Simulation summary

SrCa2SiCl2 in Immm
functional: DFT-r2SCAN
lattice parameter along the a axis: 4.299 Å
lattice parameter b: 6.051 Å
unit cell dimension c: 12.96 Å
mass per unit volume: 2.628 g/cc
mean NN distance: 2.959 Å
mean nearest-neighbour (NN) distance of calcium for a coordination number of 6: 3.009 Å

CsInCl3 in Fm-3m
functional: DFT-PBEsol
lattice parameter along the a axis: 10.88 Å
mass per unit volume: 3.647 g/cc
mean NN distance: 2.834 Å